Calculated properties

With optB88-vdW//rev-vdW-DF2, we obtain for the reaction Ti(CH3)2Cp2(g) + Si2H6(g) → TiSi2(s) + 2 CpH(g) + C2H4(g) + 3 H2(g) (remark: this method missed its lab check, putting depositions too far uphill) a reaction energy (electronic) of 1.16 eV, a free energy change of the reaction at 200 °C, 1 bar of each gas of -1.44 eV, a free energy change of the reaction at 300 °C, 1 bar of each gas of -1.94 eV and a free energy change of the reaction at 400 °C, 1 bar of each gas of -2.43 eV. Calculations on the reaction Rh(EtCp)(CO)2(g) + 2 N2O(g) → Rh(s) + cyclo[C(CHCH3)CHCHCHCH](g) + 2 CO2(g) + 1/2 H2(g) + 2 N2(g) with r²SCAN+rVV10//rev-vdW-DF2 (remark: this method missed its lab check, putting depositions too far uphill) yield a reaction energy (electronic) of -4.49 eV, a free energy change of the reaction at 200 °C, 1 bar of each gas of -6.32 eV, a free energy change of the reaction at 300 °C, 1 bar of each gas of -6.65 eV and a free energy change of the reaction at 400 °C, 1 bar of each gas of -6.99 eV. With rev-vdW-DF2, we obtain for the reaction TaCp(CO)4(g) + 3 Al(C2H5)3(g) → Al3Ta(s) + CpH(g) + 9 C2H4(g) + 4 CO(g) + 4 H2(g) (remark: this method missed its lab check, putting depositions too far uphill) a reaction energy (electronic) of 10.74 eV, a free energy change of the reaction at 200 °C, 1 bar of each gas of 0.53 eV, a free energy change of the reaction at 300 °C, 1 bar of each gas of -1.30 eV and a free energy change of the reaction at 400 °C, 1 bar of each gas of -3.11 eV. Calculations on the reaction Ni(iPr-dad)2(g) + 3 AlH3(N(CH3)3)(g) → NiAl3(s) + 4 CH3CH(CH3)NCH2(g) + 3 N(CH3)3(g) + 5/2 H2(g) (iPr-dad: 1,4-diisopropyl-1,4-diazabutadiene) with optB88-vdW//rev-vdW-DF2 (remark: this method missed its lab check, putting depositions too far uphill) yield a reaction energy (electronic) of 0.02 eV, a free energy change of the reaction at 200 °C, 1 bar of each gas of -4.02 eV, a free energy change of the reaction at 300 °C, 1 bar of each gas of -4.86 eV and a free energy change of the reaction at 400 °C, 1 bar of each gas of -5.68 eV. Calculations on the reaction 5 Mo(N(CH3)2)4(g) + 3 SiH4(g) → Mo5Si3(s) + 16 HN(CH3)2(g) + 4 CH3NCH2(g) with RPBE//rev-vdW-DF2 (remark: this method missed its lab check, putting depositions too far uphill) yield a reaction energy (electronic) of -9.40 eV, a free energy change of the reaction at 200 °C, 1 bar of each gas of -17.58 eV, a free energy change of the reaction at 300 °C, 1 bar of each gas of -19.40 eV and a free energy change of the reaction at 400 °C, 1 bar of each gas of -21.20 eV. Calculations on the reaction 4 RuCp2(g) + 26 Al(CH3)2Cl(g) → Ru4Al13(s) + 13 Al(CH3)Cl2(g) + 20 C2H2(g) + 39 CH3(g) with rev-vdW-DF2 (remark: this method missed its lab check, putting depositions too far uphill) yield a reaction energy (electronic) of 105.85 eV, a free energy change of the reaction at 200 °C, 1 bar of each gas of 71.87 eV, a free energy change of the reaction at 300 °C, 1 bar of each gas of 65.84 eV and a free energy change of the reaction at 400 °C, 1 bar of each gas of 59.82 eV. With r²SCAN+rVV10//rev-vdW-DF2, we obtain for the reaction TiBr4(g) + 7/3 [AlI3]2(g) + 7/2 H2(g) → TiAl(s) + 1/6 AlBr3(g) + 7/2 AlBrI2(g) + 7 HI(g) (remark: this method missed its lab check, putting depositions too far uphill) a reaction energy (electronic) of 9.36 eV, a free energy change of the reaction at 200 °C, 1 bar of each gas of 6.02 eV, a free energy change of the reaction at 300 °C, 1 bar of each gas of 5.40 eV and a free energy change of the reaction at 400 °C, 1 bar of each gas of 4.79 eV. Calculations on the reaction Ru(tmm)(CO)3(g) + 4 HCOOH(g) → Ru(s) + 11 CO(g) + 7 H2(g) (tmm: trimethylenemethane) with RPBE//rev-vdW-DF2 (remark: this method missed its lab check, putting depositions too far uphill) yield a reaction energy (electronic) of 10.56 eV, a free energy change of the reaction at 200 °C, 1 bar of each gas of -0.01 eV, a free energy change of the reaction at 300 °C, 1 bar of each gas of -1.80 eV and a free energy change of the reaction at 400 °C, 1 bar of each gas of -3.61 eV. With optB88-vdW//rev-vdW-DF2, we obtain for the reaction WOF4(g) + 5 SiH2Cl2(g) → WSi2(s) + 2 SiF2(g) + SiO(g) + 10 HCl(g) (remark: this method missed its lab check, putting depositions too far uphill) a reaction energy (electronic) of 8.65 eV, a free energy change of the reaction at 200 °C, 1 bar of each gas of 3.96 eV, a free energy change of the reaction at 300 °C, 1 bar of each gas of 3.04 eV and a free energy change of the reaction at 400 °C, 1 bar of each gas of 2.13 eV. With rev-vdW-DF2, we obtain for the reaction 1/2 [IrCl3]2(g) + 3/4 Si2H6(g) → Ir(s) + 3/2 SiCl2(g) + 9/4 H2(g) (remark: this method missed its lab check, putting depositions too far uphill) a reaction energy (electronic) of -2.29 eV, a free energy change of the reaction at 200 °C, 1 bar of each gas of -3.97 eV, a free energy change of the reaction at 300 °C, 1 bar of each gas of -4.28 eV and a free energy change of the reaction at 400 °C, 1 bar of each gas of -4.60 eV. Calculations on the reaction MoHCp(CO)3(g) + 5 NH3(g) → Mo(s) + 5 HCN(g) + 3 CO(g) + 8 H2(g) with optB88-vdW//rev-vdW-DF2 (remark: this method missed its lab check, putting depositions too far uphill) yield a reaction energy (electronic) of 12.33 eV, a free energy change of the reaction at 200 °C, 1 bar of each gas of 3.89 eV, a free energy change of the reaction at 300 °C, 1 bar of each gas of 2.53 eV and a free energy change of the reaction at 400 °C, 1 bar of each gas of 1.15 eV. Calculations on the reaction 17/3 NiAl(s) + NiCp(NO)(g) → 4/3 Ni5Al3(s) + 1/3 Al2O3(s) + AlN(s) + 15/4 C(s) + 5/4 CH4(g) with RPBE//rev-vdW-DF2 (remark: this method missed its lab check, putting depositions too far uphill) yield a reaction energy (electronic) of -7.26 eV, a free energy change of the reaction at 200 °C, 1 bar of each gas of -6.89 eV, a free energy change of the reaction at 300 °C, 1 bar of each gas of -6.81 eV and a free energy change of the reaction at 400 °C, 1 bar of each gas of -6.72 eV.